Within G0W0@ωB97X-D3(BJ)//ωB97X-D3(BJ), gaseous SiF3(StBu) (name: (tert-butanethiolato)trifluorosilane) (remark: not checked against measurements) is found to have a binding energy of occupied level 18, counted from the highest, with levels of like energy grouped of 22.6 eV, a binding energy of occupied level 19, counted from the highest, with levels of like energy grouped of 23.0 eV, a binding energy of occupied level 20, counted from the highest, with levels of like energy grouped of 26.4 eV, a binding energy of occupied level 21, counted from the highest, with levels of like energy grouped of 37.6 eV and a binding energy of occupied level 22, counted from the highest, with levels of like energy grouped of 38.4 eV.